- AlGe2Sb (I-42d): SCAN+rVV10 calculated smallest valence-to-conduction band gap at the same k-point 0.406 eV
- Fe2CoPb (F-43m): DFT (PBEsol) bulk modulus B 162 GPa
- Au3Cu5 (Cmmm): r2SCAN meta-GGA volume 14 A^3/atom
- ordered Ga0.25Al0.75N (C2/m), ε_biax = -3% in the (001) plane, all other strains zero: HSE06+BSE n_BSE(589 nm) 2.364
- SiO2 (C222_1), +1.5% [001] uniaxial strain: r2SCAN+D3(BJ) lowest zone-centre optic mode frequency (negative when imaginary) 53.73 1/cm, average ε∞ 2.176, static refractive index n(0) averaged over directions 1.475 [measured: unstrained SiO2 (amorphous): refractive index = 1.46 (infrared); unstrained SiO2 (α-quartz, P3121): electronic permittivity = 2.4]
- Ba2MgIn3 (Cm), 0.5 GPa: r2SCAN meta-GGA longest center-to-vertex distance in the Ba coordination polyhedron 4.410 Å, volume change -1.531 %
- Cd3Zn3SeTe5 (P3m1), 1.5 GPa: B1WC calculated smallest valence-to-conduction band gap at the same k-point 1.189 eV
- KLiSe (P4/nmm): HSE06@PBE calculated smallest valence-to-conduction band gap at the same k-point 3.617 eV